Computed values

We ran r²SCAN ΔSCF on r²SCAN+rVV10 geometries on a C atom (bonded to 3 H and C; C-C 1.48 Å) of intact adsorbed acetylacetone (enol) on HfO2(001) (monoclinic, aminated, 3.8 bridging NH2 + 3.8 bridging OH per nm²) (adsorbate coverage of 0.95 per nm²) (remark: its lab check passed, but had no case like this; the surface is metastable, as it has a lower form; at best metastable, as a reacted form is lower) and found that its C 1s binding energy (referenced to the vacuum level of the adsorbate-free surface, calibrated to one measured line) is 291.03 eV. We ran RPBE ΔSCF on r²SCAN+rVV10 geometries on a C atom (in a molecule with no bond to the surface; bonded to 3 H and Si; 3.2 Å above the adsorbate-free surface's top heavy atom; one of 2 alike) of intact adsorbed SiMe3(OMe) on O-precovered Ru(0001) (0.25 ML, hcp sites, 2×2) (adsorbate coverage of 0.99 per nm²) (remark: its lab check passed, but had no case like this; the hole is probably overscreened in this small cell) and found that its C 1s binding energy (referenced to the Fermi level, calibrated to one measured line) is 284.62 eV. When a C atom (bonded to 3 H and Ga, and to Al of the surface; C-Ga 2.00 Å, C-surface Al 2.13 Å) of intact adsorbed GaMe3 on AlN(0001) with 75% F coverage relative to the top-layer Al sites (adsorbate coverage of 1.00 per nm²) is calculated with HSE06 ΔSCF on r²SCAN+rVV10 geometries (remark: its lab check passed, but had no case like this; the slab has an unscreened polarization field; the slab's own field lowers the top's lines by roughly 0.55 eV against the substrate's; at best metastable, as a reacted form is lower; a bond of the surface opens), the C 1s binding energy (referenced to the vacuum level of the adsorbate-free surface, calibrated to one measured line) is 290.31 eV. We ran PBEsol ΔSCF on r²SCAN+rVV10 geometries on a C atom (bonded to 3 H and N; one of 2 alike) of intact adsorbed 1,3-dimethylimidazol-2-ylidene on bare Co(0001) (coverage 1.19 per nm²) (remark: its lab check passed, but had no case like this; the hole is probably overscreened in this small cell) and found that its C 1s binding energy (referenced to the Fermi level, calibrated to one measured line) is 285.84 eV.